DFT-r2SCAN run on Fe1 N2 Na2 (space group Ibam) finished: Fe 3d orbital occupancy per atom = 6.1, band center ε_3d − EF of occupied Fe states = -4.09 eV, N 2p orbital occupancy per atom = 4.3, band center ε_2p − EF of occupied N states = -3.59 eV
DFT-r2SCAN run on Ba1 O4 Pb3 (space group P-62c) finished: O 2p orbital occupancy per atom = 5.0, occupied O 2p band centre relative to the VBM = -1.92 eV
r²SCAN+U run on Cs2 F12 Ni3 Pu1 (space group C2/m) finished: Pu 5f orbital occupancy per atom = 4.6, occupied Pu 5f band centre relative to the VBM = -2.41 eV, F 2p orbital occupancy per atom = 5.6, occupied F 2p band centre relative to the VBM = -3.65 eV
DFT-r2SCAN run on Ca12 Cu5 Mg1 (space group Immm) finished: Cu 3d orbital occupancy per atom = 9.9, band center ε_3d − EF of occupied Cu states = -2.97 eV
DFT-r2SCAN run on YFe7Co5 (space group Imm2) finished: Y 4d orbital occupancy per atom = 2.4, band center ε_4d − EF of occupied Y states = -2.66 eV, Fe 3d orbital occupancy per atom = 6.7, band center ε_3d − EF of occupied Fe states = -2.86 eV, Co 3d orbital occupancy per atom = 7.8, band center ε_3d − EF of occupied Co states = -2.88 eV
r²SCAN+rVV10 run on C20H24N2O6 (space group P-1) finished: N 2p orbital occupancy per atom = 3.3, occupied N 2p band centre relative to the VBM = -4.04 eV
DFT-r2SCAN run on RaY2Si3O10 (space group P21/m) finished: Y 4d orbital occupancy per atom = 1.1, occupied Y 4d band centre relative to the VBM = -2.78 eV, Si 3p orbital occupancy per atom = 0.9, occupied Si 3p band centre relative to the VBM = -3.99 eV, O 2p orbital occupancy per atom = 5.1, occupied O 2p band centre relative to the VBM = -2.28 eV
DFT-r2SCAN run on Ag2 La1 Zn1 (space group Cmcm) finished: Zn 3d orbital occupancy per atom = 10, band center ε_3d − EF of occupied Zn states = -7.48 eV
DFT-r2SCAN run on K1 P2 S6 Sb1 (space group P21) finished: K 3p orbital occupancy per atom = 6.0, occupied K 3p band centre relative to the VBM = -12.60 eV, Sb 5s orbital occupancy per atom = 1.9, occupied Sb 5s band centre relative to the VBM = -7.75 eV, Sb 5p orbital occupancy per atom = 2.3, P 3p orbital occupancy per atom = 2.9
DFT-r2SCAN run on Ba2Ag6AuZn (space group C2/m) finished: Ba 5p orbital occupancy per atom = 6.0, band center ε_5p − EF of occupied Ba states = -14.33 eV, Ag 4d orbital occupancy per atom = 9.9, band center ε_4d − EF of occupied Ag states = -4.99 eV, Au 5d orbital occupancy per atom = 9.8, band center ε_5d − EF of occupied Au states = -4.40 eV
r²SCAN+rVV10 run on Tl6Br3ClF2 (space group C2/m) finished: Cl 3p orbital occupancy per atom = 5.4, occupied Cl 3p band centre relative to the VBM = -2.68 eV, F 2p orbital occupancy per atom = 5.6, occupied F 2p band centre relative to the VBM = -3.27 eV
DFT-r2SCAN run on Sc3InO (space group Cmcm) finished: Sc 3d orbital occupancy per atom = 1.8, band center ε_3d − EF of occupied Sc states = -1.72 eV, In 5s orbital occupancy per atom = 1.2, band center ε_5s − EF of occupied In states = -6.00 eV, In 5p orbital occupancy per atom = 2.7, band center ε_5p − EF of occupied In states = -2.01 eV